First-principles data

| Formula | Symmetry | Method | Result |
|---|---|---|---|
| CsEuF3 | Pm-3m | DFT-r2SCAN | ε_2^inter(3 eV) 0.16; ε_2^inter(5 eV) 0.15 |
| Cs2TlRhBr6 | Fm-3m, No. 225 | r2SCAN+rVV10 | mean Bader effective charge Q_B of Cs 0.86 e; mean Bader effective charge Q_B of Tl 0.73 e; mean Bader effective charge Q_B of Rh 0.71 e; mean Bader effective charge Q_B of Br -0.53 e |
| CaInUCl6 | P-31c | r2SCAN+U | μ_0M 0.12 T |
| Ba3Sr2 | P21/m, No. 11 | DFT-r2SCAN | average volume per atom 63.3 Å3/atom |